DFT results

## Co2NiRu2Si10 (Cm, No. 8)
DFT (PBEsol) results
atomic volume: 13.5 Å3/atom

## DyEu4Tl2In (I4/mcm)
PBE+U results
atomic volume: 34.7 Å3/atom

## HfZr2GeO8 (Amm2), at 1.5 GPa
r2SCAN meta-GGA results
atomic volume: 10.9 Å3/atom

## NbMoCN (P3m1)
MACE-MPA-0 (machine-learned potential) results
atomic volume: 10.7 Å3/atom